* monoclinic HfO2, nearest-neighbor Zr_Hf–S_O pair, charge +1, spin 1/2, on the O site with 3 Hf at a mean 2.08 Å, about C1 symmetry, nucleus: O with 3 Hf at 2.06 to 2.23 Å and 1 S at 2.35 Å, 2.35 Å from the atom with the most spin: r2SCAN on HSE06 geometries (remark: this charge is never the stable one; in a test radical the isotropic part was over 25% off the all-electron value) isotropic hyperfine interaction with the oxygen-17 nucleus -62.9 MHz, ¹⁷O dipolar hyperfine coupling T (A∥ = a_iso + 2T) -44.3 MHz
* α-Al2O3 in R-3c, Si on Al's site next to Zr on Al's site, charge -1, spin 1/2, about C1 symmetry, nucleus: O with 2 Al at 1.71 to 1.75 Å and 1 Zr at 2.11 Å, 2.11 Å from the atom with the most spin: HSE06 (remark: this charge is never the stable one) isotropic hyperfine interaction with the oxygen-17 nucleus -4.69 MHz, ¹⁷O dipolar hyperfine coupling T (A∥ = a_iso + 2T) -7.05 MHz, ¹⁷O NQCC -3.17 MHz, quadrupole asymmetry parameter 0.67, N↑ − N↓ in the atom's Voronoi cell 0.070 electrons, site-projected net spin of s character (PAW sphere) 0.001 electrons